DFT results

- low-density amorphous structure of InGaZnO₄ at 5.24 grams per cubic centimetre, O atom (of a hydroxyl; neighbours Zn at 2.11 Å (which has 4 O), In at 2.28 Å (6 O), In at 2.37 Å (6 O); H at 0.975 Å; 0.97 Å from the defect) at interstitial H (charge +1; as a hydroxyl; nearest metals Zn at 2.5 Å, Zn at 2.5 Å, In at 2.8 Å, In at 2.8 Å and Ga at 2.9 Å): r2SCAN with half a core hole (remark: such values missed their lab check; a learned potential made the glass; includes a lasting rearrangement of the glass) shift in the O K-edge absorption threshold with respect to the same atom without the defect 2.03 eV, O K-edge NEXAFS centroid shift referenced to the same atom without the defect 1.40 eV